Crystal, Symmetry, Case, Method, Remark, Result
carbon, Fd-3m, Al–As complex (Al_C–As_C), HSE06, -, binding energy (positive if they attract) (Al_C(+1) + As_C(+1) → Al_C–As_C(+2)) 0.30 eV; binding energy (positive if they attract) (Al_C(0) + As_C(+1) → Al_C–As_C(+1)) -0.14 eV; binding energy (positive if they attract) (Al_C(-1) + As_C(+1) → Al_C–As_C(0)) -0.36 eV
kiddcreekite (Cu6SnWS8), -, Mg replacing Cu (Mg_Cu), r²SCAN with HSE06 band edges, further charges may be stable, unpaired electrons (charge +1) 0.00; unpaired electrons (charge 0) 1